Calculated properties

crystal	symmetry	system	theory	result
Sc4Ru3Si	-	(110)-oriented film, thickness: approx. 9 Å, indexing: ordered cell, substitution: Ir for outermost Ru	PBEsol	vacuum work function 4.23 eV
HfRh3Ge2	P63/mmc	neutral Hf-on-Rh antisite (14-fold site), 36-atom cell	r2SCAN	average displacement of first-nearest-neighbor atoms away from the defect site 0.045 Å; maximum host-atom displacement 0.108 Å